Computed values

Crystal & Space group & Case & Theory & Remark & Result \\
\hline
YAG (YAG) & - & sodium-on-yttrium substitution, each chemical potential set to the energy per atom of the pure element & HSE06 & a hybrid suits this metal reservoir poorly; not checked against measurements & defect formation energy of the +2 charge state for E$_F$ at the valence band edge 9.33 eV; defect formation energy of the +1 charge state for E$_F$ at the valence band edge 9.68 eV; defect formation energy of the 0 charge state for E$_F$ at the valence band edge 10.44 eV \\
gallium phosphide & - & gold-on-gallium substitution, charge -1, spin 1/2, about Cs symmetry, nucleus: P with 4 Ga at 2.36 to 2.38 Å, 3.85 Å from the atom with the most spin, mean of 2 alike & r²SCAN on HSE06 geometries & the isotropic part lacks core polarization & isotropic ³¹P hyperfine coupling constant 44.8 MHz; b(³¹P) (A∥ = a + 2b) 13.2 MHz \\
amorphous oxide of In and Ga in the atomic ratio 1:1 & - & O atom (bonded to 1 In and 3 Ga; to 3 Ga without the defect; 3.34 Å from the defect) at an O vacancy with one H 3.3 Å away (charge -1; as H on metal; the missing O was bonded to 1 In and 2 Ga; the metals nearest to the vacant site are In at 1.5 Å, Ga at 1.7 Å, Ga at 2.7 Å, Ga at 3.5 Å and In at 3.7 Å) & r2SCAN & such values missed their lab check; a learned potential made the glass; metals trap two of the electrons, and in HSE06 such forms are almost never as stable as charge +1 & oxygen-17 quadrupolar coupling C_Q 2.09 MHz; quadrupolar asymmetry 0.56 \\
bare (110)-oriented tantalum surface & - & ordered monolayer of the phosphonic acid C4H11O3P (R-PO(OH)2 → RPO3* + H2, R = butyl), Γ = 5.21 molecules nm⁻², 2/cell & rev-vdW-DF2 & this kind of calculation missed its lab check & d$_{SAM}$ (top uncoated-surface atom to top adsorbate atom, excl. H) 7.1 Å \\
SiH$_3$Cl adsorbed on the CO-precovered Si-terminated NiSi$_2$(111) surface (7.8 CO/nm²) & - & cell cross-section 1.15 nm^2 & rev-vdW-DF2 & this method missed its lab check on clean surfaces; the surface itself rearranges; the layer rearranges into a lower form than its reference; an adsorbed state may be short-lived; the layer has a lower arrangement that the search missed; the layer is metastable & adsorption energy, with more negative values meaning stronger binding -0.38 eV; adsorption energy relative to that on the clean surface (positive = destabilized) -0.09 eV \\
the aqueous cleavage of the Si-O bond of Si(OH)3-OGe(OH)3 (a cluster model of SiGe's oxide) by HF with HCl & - & 3 further explicit waters, etchant at 1 mol/L, its parts already together, associative path & r²SCAN-D4/SMD//B3LYP-D4 & this method missed its lab check & Gibbs free energy of the reactant complex relative to the separated reactants at 25 °C 0.4 kJ mol⁻¹; Gibbs free energy change at 25 °C from the separated reactants to transition state 1 (Si-F bond-forming step) 48.5 kJ mol⁻¹; relative free energy ΔG of the adduct IM1 at 25 °C (separated reactants taken as zero) 19.0 kJ mol⁻¹; TS2 free energy referenced to the free reactants (H-transfer step, T = 25 °C) 21.2 kJ mol⁻¹; G$_{rel}$ of intermediate 2 (adduct, 25 °C, reference: reactants at infinite separation) 9.2 kJ mol⁻¹; relative Gibbs energy of TS3 (Si-O scission, 25 °C, separated reactants = 0) 16.4 kJ mol⁻¹ \\
monoclinic hafnium oxide & P2$_1$/c, no. 14 & complex formed by a barium-on-hafnium substitution and a sulfur-on-oxygen substitution, lowest-energy structure taken separately for each charge & r2SCAN & not checked against measurements & lowest principal value of the force dipole tensor at defect charge q = 0 (positive when it dilates the crystal) 15.2 eV; middle principal value of the elastic dipole tensor P$_{ij}$ at q = 0 (positive = expands the crystal) 31.4 eV; elastic dipole tensor, max. principal value (q = 0, > 0 for expansion) 41.7 eV \\
IrF$_6$(ads) on B-precovered Ir(211) with an B areal density of 3.7 × 10^14 cm⁻² & - & cell cross-section 1.09 nm^2 & RPBE//rev-vdW-DF2 & the same calculation in rev-vdW-DF2 missed its lab check on clean surfaces & adsorption energy, with more negative values meaning stronger binding -3.09 eV \\
isolated slab with 6 metal-atom layers built from bulk P21/c ZrO$_2$ in the (001) orientation & - & 2×1 cell, bare, 2 Y on Zr sites and 1 O vacancy per 54 Å² cell, dopants in the middle layers & one-shot HSE06 on r²SCAN+rVV10 orbitals and geometries & not checked against measurements; the doped film is only metastable & dopant formation energy with bixbyite Y$_2$O$_3$ as source and monoclinic ZrO$_2$ as sink 0.534 eV per Y \\
(10$\bar{1}$0) surface of AlN with one NH$_2$ group bonded to each outermost aluminum and one hydrogen atom to each outermost nitrogen & - & band of the rock of NH2 bonded to Al (2 modes per cell) at the reacting site before the step N-H* + Hf(NEtMe)4 → N-Hf(NEtMe)3* + HNEtMe, supercell cross-section 0.9 nm² & rev-vdW-DF2 & less sure, as it couples to atoms that were held & ω$_{harm}$ (intensity-weighted mean) 729 cm⁻¹ \\
cubic diamond (carbon) & - & complex formed by a nitrogen substitutional and a sulfur substitutional, charge +2, spin 1/2, about C3v symmetry, nucleus: S with 3 C at 1.68 Å and 1 N at 1.98 Å, part of the defect, 1.98 Å from the atom with the most spin & r²SCAN on HSE06 geometries & - & ³³S NQCC 20.5 MHz; local spin population from Voronoi analysis 0.368 electrons \\
a single Ni adatom on Al(111) under 1.5% of biaxial tension & - & - & transition-state theory on r²SCAN+rVV10 & not checked against measurements; only a scale, as the barrier is under 3 kT & surface-diffusion hop rate per path, lowest-barrier direction, 100 °C 2e+11 s⁻¹; surface-diffusion hop rate per path, lowest-barrier direction, 250 °C 4.4e+11 s⁻¹; surface-diffusion hop rate per path, lowest-barrier direction, 400 °C 7e+11 s⁻¹ \\
layered hexagonal (held flat) AlN with Li on 8.33% of the cation sites and P on 8.33% of the cation sites & - & stress-free, one quasi-random Al40Li4P4N48 cell & PBEsol & not checked against measurements & ΔE relative to wurtzite 119.9 meV per formula unit \\
intermediate in the aqueous cleavage of the Si-H bond of Si(SiH3)F2-H (a cluster model of silicon) by F⁻ with NH4⁺ & - & 3 further explicit waters, etchant at 1 mol/L, its parts already together, associative path; at this point: adduct & B3LYP-D4/C-PCM & - & interatomic distance r(Si-H) for the bond to the departing group 1.487 Å; d(Si–O) of the new bond 2.159 Å; ∠(new ligand–central atom–leaving group) 83 degrees \\
Si(100)-(2×1), with one H on each dimer atom & - & C atom (in C6H14O3V; bonded to 3 H and C; one of 4 alike) of the adsorbed product of the step Si-H* + VO(OiPr)3 → Si-VO(OiPr)2* + iPrOH, coverage 0.85 per nm² & r²SCAN ΔSCF on r²SCAN+rVV10 geometries & not checked against measurements; the product may have lower forms & core-level C 1s binding-energy shift (relative to C bonded to 3 H and C in gaseous VO(OiPr)3) -0.57 eV; initial-state part of the C 1s shift (relative to C bonded to 3 H and C in gaseous VO(OiPr)3) 0.50 eV; final-state (screening) part of the C 1s shift (relative to C bonded to 3 H and C in gaseous VO(OiPr)3) -1.07 eV \\
a-InGaZnO (In:Ga:Zn = 5:1:6) & - & Zn atom (bonded to 4 O; 3.05 Å from the defect) at an O vacancy (charge 0; the missing O was bonded to 2 In and 2 Zn; nearest metals In at 1.7 Å, Zn at 1.7 Å, In at 2.4 Å, Zn at 2.7 Å and Zn at 3.1 Å) & r2SCAN & not checked against measurements; a learned potential made the glass; with the core hole its sign may differ & initial-state contribution to the Zn 1s binding energy shift from the average over Zn atoms in the defect-free film 0.12 eV; defect-induced initial-state shift in the Zn 1s binding energy of the same atom 0.13 eV \\
iridium monosilicide & Pnma, no. 62 & tin diffusing by the vacancy mechanism, Si sublattice, paired with V_Si, lattice parameters b < a < c & r2SCAN & this method missed its lab check; an upper bound & activation energy of diffusion at a fixed vacancy concentration 1.09 eV \\
4-layer GaSe with AbbA BccB CbbC AccA stacking & - & stacking sequence read from the bottom up, capital letters denote anions & LDA & not checked against measurements & interplanar spacing across the van der Waals gap between layers 1 and 2 from the bottom 3.097 Å; interplanar spacing across the van der Waals gap between layers 2 and 3 from the bottom 3.144 Å; interplanar spacing across the van der Waals gap between layers 3 and 4 from the bottom 3.097 Å \\
zirconium silicate & I4$_1$/amd, no. 141 & rhenium-on-zirconium substitution, each chemical potential set to the energy per atom of the pure element & r²SCAN with HSE06 band edges & not checked against measurements & ΔH$_f$ (E$_F$ = E$_{VBM}$ + E$_g$/2) 9.49 eV; favoured charge state with the Fermi energy at the middle of the band gap 0.00 e \\
initially bare ZrN(100), after adsorbing 9.5 H per nm² & - & 0.84 nm² cell & rev-vdW-DF2//r²SCAN+rVV10 & - & vacuum level relative to the Fermi level 4.86 eV; work function change relative to the unmodified surface 2.14 eV \\
purple plague & Fm$\bar{3}$m, no. 225 & $\mathrm{S_{i}}$ diffusion, S_Au at rest (Au ejected), p(S$_2$) = 1 bar, infinite dilution, compound formation suppressed & RPBE + harmonic transition-state theory on rescaled r²SCAN geometries and vibrations & not checked against measurements; the lowest interstitial has a host atom off its site, which may take a high barrier to reach; in the undisturbed crystal it would dissolve less, bind to vacancies more strongly and perhaps move faster & base-10 logarithm of the permeability in atoms per meter per second at 100 °C -8.2; base-10 logarithm of the permeability in atoms per meter per second at 400 °C 3.8; base-10 logarithm of the permeability in atoms per meter per second at 800 °C 9.5 \\
interstitial hydrogen near the interface between SiO$_2$ and Si(001) & - & d = 2.7 Å from interface 1 into a-SiO$_2$, bonding: 1 O (q = +1), 1 Si (q = -1) & HSE06 & one site in one model & total spin moment in charge state 0 1 μB; intrinsic atomic orbital (IAO) partial charge of H in charge state 0 0.01 e; max. Hirshfeld spin per atom (H, q = 0) 0.75 μB \\
polar orthorhombic (Pca21) HfO2 with La on 6.25% of the cation sites and P on 6.25% of the cation sites & - & stress-free, one quasi-random Hf28La2P2O64 cell, lowest unconstrained path found for polarization reversal in 32 formula units & r2SCAN & not checked against measurements; the polar phase is strongly distorted & switching barrier E$_b$ 24.3 meV per formula unit \\
β-ZrF4(-111) & - & top Zr atom (originally bonded to 6 F) carrying 2 I (the surface has 2 F fewer), 1.80 nm² cell & r²SCAN+rVV10 & - & Bader charge of the Zr atom 2.59 e; overall QTAIM (Bader) charge of the ligands -0.94 e; Δz of the Zr atom (positive outward) 0.16 Å; shortest Zr–surface bond length 2.06 Å; number of bonds still linking the Zr atom to the surface 4 \\
bare (0001)-oriented titanium surface & - & ordered monolayer of the amine C8H19N (R-NH2 → RNH2*, R = octyl) & BEEF-vdW on rev-vdW-DF2 geometries & not checked against measurements; r2SCAN+rVV10's magnetism here may be an artefact; a small difference, which magnifies errors; at one density or more, without spin, though the layer may be magnetic & differential reaction energy per molecule from 3.85 to 4.49 molecules/nm² (negative = favorable) -1.5 eV; differential reaction energy per molecule from 4.49 to 5.39 molecules/nm² (negative = favorable) 0.2 eV \\
H-covered InN(0001)-(2×2) surface with N adatoms & - & reaction Zn(C2H5)2(g) + H* → ZnC2H5* + C2H6(g) (exchange with a surface group; the molecule's C atom bonds to the surface group's H atom, and the rest of the molecule stays on the surface) at a surface N adatom, periodic surface cell, 1.30 nm² & transition-state theory on rev-vdW-DF2//r²SCAN+rVV10 & not checked against measurements; a barrierless path may exist; a higher saddle may lie on the way & log rate (base 10, s⁻¹ per free site) with the gas at 1 Torr as the initial state, at 400 °C -2.0; log rate (base 10, s⁻¹ per free site) with the gas at 1 Torr as the initial state, at 550 °C -1.5; log rate (base 10, s⁻¹ per free site) with the gas at 1 Torr as the initial state, at 700 °C -1.1; log₁₀ of the first-order rate constant for crossing the barrier from an intermediate, in s⁻¹, at 400 °C 2.0; log₁₀ of the first-order rate constant for crossing the barrier from an intermediate, in s⁻¹, at 550 °C 4.0; log₁₀ of the first-order rate constant for crossing the barrier from an intermediate, in s⁻¹, at 700 °C 5.4 \\
polar orthorhombic (Pca21) Hf0.5Zr0.5O2 with Al on 6.25% of the cation sites, Gd on 6.25% of the cation sites and compensating vacancies on 3.12% of the O sites & - & stress-free, one quasi-random Hf14Zr14Al2Gd2O62 cell, uniform polarization reversal with oxygen crossing the cation planes, through Pbcm & r²SCAN+rVV10 & - & anion switching displacement relative to the cations (mean) 0.835 Å; mean effective charge of an anion over its switching displacement -2.02 e \\
bare monoclinic ZrO2(-111) & - & ordered monolayer of the phosphonic acid C11H25O4P (R-PO(OH)2 → RPO3H* + H*, R = 11-hydroxyundecyl, H* on a surface anion) & rev-vdW-DF2 & this kind of calculation missed its lab check; at one density or more, a proton has passed between the heads, so the equation gives their average form; at one density or more, protons moved, so the layer isn't quite the equation's product & more stable of the coverages 2.25 and 4.51 by energy per molecule 2.25 molecules/nm² \\
clean diamond(001)-2×1 slab & - & neutral Si atom on C's site, periodic surface cell, 1.01 nm² & rev-vdW-DF2//r²SCAN+rVV10 & r2SCAN+rVV10 missed its lab check; its electronic state is in doubt & E$_{seg}$(9→2), negative = favourable -2.43 eV; segregation energy from layer 9 to layer 3 (between dimer rows), negative if favorable -2.03 eV; E$_{seg}$, 9th → 4th layer, between dimer rows (negative if favorable) -1.44 eV; segregation energy from layer 9 to layer 6, negative if favorable -0.07 eV \\
clean W(110) surface after addition of 7.1 H/nm² & - & recoil ejection of W from the surface, W launched straight out along the surface normal, E$_{recoil}$ = 11.34 eV, 10×W-W + 3×W-H bonds, 1.07 Å under the highest atom, A = 0.85 nm², T = 0 K, one run & r²SCAN molecular dynamics & - & maximum restoring force on the W atom 3.99 eV/Å; outward normal displacement of W at peak force 1.84 Å; polar emission angle as the W comes clear of the surface 24 degrees; surface-parallel component of the W kinetic energy at escape 0.13 eV; kinetic energy E$_k$ of the slab as the tungsten atom comes free of the surface 0.44 eV; maximum slab-atom displacement d$_{max}$ as the W clears the surface 0.42 Å \\
amorphous In-Ga oxide (In:Ga = 1:2) & - & Ga atom (bonded to 4 O; to 5 O without the defect; 2.49 Å from the defect) at an O vacancy holding one H (charge +1; as H on metal; the missing O was bonded to 2 In and 2 Ga; nearest metals Ga at 1.9 Å, In at 2.1 Å, In at 2.3 Å, Ga at 2.5 Å and Ga at 3.7 Å) & r2SCAN & not checked against measurements; a learned potential made the glass; the structure isn't a minimum in HSE06; without the cell's charged background, about 0.2 eV higher per unit of positive charge; with the core hole its sign may differ & initial-state contribution to the Ga 1s binding energy shift from the average over Ga atoms in the defect-free film 0.42 eV; defect-induced initial-state shift in the Ga 1s binding energy of the same atom 0.24 eV \\
TS2 (SiF$_3$-OSi(OH)$_3$ + H$_3$PO$_4$, Si–O cleavage, SiO$_2$ cluster model, aq.) & - & 6 further explicit waters, etchant at 1 mol/L, associative path; at this point: Si-O forms & B3LYP-D4/C-PCM & - & interatomic distance r(Si-O) for the bond to the departing group 1.640 Å; absolute value of the imaginary frequency 58 cm⁻¹; d(Si–O) of the forming bond 3.046 Å; attack angle relative to the bond to the leaving group 179 degrees \\